Simulation summary

Task: estimate the DFT-r2SCAN result for tetragonal Cu2GeSe4 (I-42m, tetragonal).
Answer: average Cu Bader charge 0.48 e, average Ge Bader charge 0.96 e and average Se Bader charge -0.48 e

Q: What does DFT-r2SCAN give for orthorhombic Sc3NiIr (Pmmn, orthorhombic)?
A: The wavelength of the reflectance dip is 420 nm and the reflectance at the dip is 44 %.